## ordered Hf0.5Zr2.5N4 in R-3m
PET-OMat-S (machine-learned potential) results
formation enthalpy: -1.63 eV/atom

## RuNiGe2 in P2_1
SevenNet-l3i5 (machine-learned potential) results
formation enthalpy: -0.29 eV/atom

## ReSTe in R3m
PBE+D3(BJ) results
formation enthalpy: -0.09 eV/atom

## RuRhAl2 in P4/mmm
DFT (r2SCAN) results
formation enthalpy: -1.00 eV/atom

## Cs4SnPbCl12 in P4/mmm
PBE+D3 results
remark: doubtful: it includes the strain energy of another functional's geometry
formation enthalpy: -1.61 eV/atom

## In2PBr in Pmn2_1
PET-OMAD-S (machine-learned potential) results
formation enthalpy: -0.24 eV/atom

## Au4Pb2AsP2Sb in Cm
DFT (PBE) results
formation enthalpy: 0.07 eV/atom

## HfZrSe2Te2 in P2/m, sheet, 1 layer
PET-OMAD-S (machine-learned potential) results
remark: doubtful: it includes the strain energy of another functional's geometry
formation enthalpy: -1.06 eV/atom

## Mg2Cd3ZnTe6 in C222
DFT (PBE) results
formation enthalpy: -0.59 eV/atom

## MoCo2B4 in Immm
DFT (PBEsol) results
remark: doubtful: it includes the strain energy of another functional's geometry
formation enthalpy: -0.47 eV/atom

## ordered Sn0.25Ge0.75Sb in P-3m1
PET-OMAD-S (machine-learned potential) results
formation enthalpy: 0.12 eV/atom

## TiSbSe2Te2 in Pm
SevenNet-l3i5 (machine-learned potential) results
remark: doubtful: it includes the strain energy of another functional's geometry
formation enthalpy: -0.50 eV/atom